{"compound": "Bi2CoMnO6", "space_group": "C2/c", "method": "r²SCAN+U", "shear modulus [GPa]": 64, "Young's modulus [GPa]": 165}
{"compound": "icosahedral boron arsenide (B6As)", "system": "(02-21) surface", "method": "r2SCAN", "remark": "may be polar", "surface energy [J/m²]": 2.73}
{"compound": "MoSb2", "space_group": "C2/m, monoclinic", "method": "r2SCAN", "bulk modulus [GPa]": 114}
{"compound": "LiBS2", "space_group": "I-42d, tetragonal", "method": "r²SCAN+rVV10", "volume [Å³ per atom]": 14.6}